Calculated properties

Within HSE06@PBE, W₂Mo₂Se₃Te₅ in P3m1 is found to have a computed E_gap of 1.05 eV. Within GGA-PBEsol, CdPb₃SSe₃ in Imm2 (Imm2 configuration, 50% heteroatomic pairs) is found to have a median of the optical transition energies of 2.516 eV and a relative energy E_rel (reference: Amm2 ordering) of 9.559 meV/atom. Ti₂Fe₂Rh₂InAl in P-4m2 was studied in GGA-PBEsol, where its average volume per atom equals 13.6 Å³ per atom. Within LDA, C12H10Cl2HgN2O4 in P-1 is found to have a computed min. direct gap of 1.955 eV. Within vdW-DF2, In₅AlP₅Sb in P3m1 is found to have a formation energy per atom of -0.25 eV atom⁻¹. hafnium zirconium tin sulfide (Hf₂ZrSnS₈) in P1 (P1 ordering) was studied in rev-vdW-DF2, where its computed E_gap equals 0.51 eV. intermetallic MoPd in Pmma was studied in MS2 (remark: doubtful: it includes the strain energy of another functional's geometry), where its formation energy per atom equals -0.03 eV atom⁻¹. Within MACE-MPA-0 (machine-learned potential), hafnium tantalum silicide (HfTa₂Si₂) in P4/mbm is found to have an elastic stiffness c44 of 148.1 GPa, a ν_VRH of 0.240, a polycrystalline longitudinal elastic wave velocity vl of 5.252 km s⁻¹, a vt (polycrystal) of 3.071 km s⁻¹ and a Debye temperature from elastic constants of 400.9 K.